DFT results

amorphous InGaZnO_x (In/Ga/Zn molar ratio 1/4/1), O atom (bonded to 1 In, 2 Ga and 1 Zn at 1.92 to 2.44 Å), defect-free, quenched sample 7 by HSE06 on r2SCAN geometries (remark: such values missed their lab check; a learned potential made the glass; the sign means little, as η is near 1) => electric quadrupole coupling constant C_Q of the O-17 nucleus -2.89 MHz
SiO2(101) (α-cristobalite, 4.9 single silanols/nm²), band of the Si-O stretch of O bonded to Hf and Si (mixed with the Hf-O stretch of O bonded to Hf and Si; one mode per cell) at the reacting site before the step O-HfCl3* + tBuOH → O-HfCl2(OtBu)* + HCl (earlier: HfCl4 binds at O-H and loses Cl as HCl), 1.6 nm² cell by PBEsol (remark: not checked against measurements; rough, from few k-points) => absolute IR intensity A per cell (E ∥ surface, both directions summed) 210 km/mol
initially bare Al(110), then modified (added Cl: 13.3 per nm²), recoil ejection of AlCl from the surface, kick along the outward normal to the group fragment of 1 Al and 1 Cl as a whole with ligands that it shared with its neighbours, which has 6 Al-Al and 1 Cl-Al bonds to the surface and whose Al lies 5.69 Å below the highest atom, 0.90 nm² cell at 0 K by PBEsol on r2SCAN geometries (remark: the same calculation in r2SCAN missed its lab check on differences between elements' cohesive energies) => frozen-atom removal energy (to take neutral fragment of 1 Al and 1 Cl far away with every atom frozen) 4.02 eV
4H-SiC (11-20), clean, C atom (in C2H3O2; bonded to 3 H and C) of reacted acetic acid (split into C2H3O2 (on C and Si) and H (on C)), coverage 0.93 per nm² by PBEsol ΔSCF on r2SCAN+rVV10 geometries (remark: not checked against measurements; other products may be lower) => chemical shift ΔEb of the carbon 1s binding energy relative to carbon bonded to 3 hydrogen atoms and to carbon in AcOH vapour -1.77 eV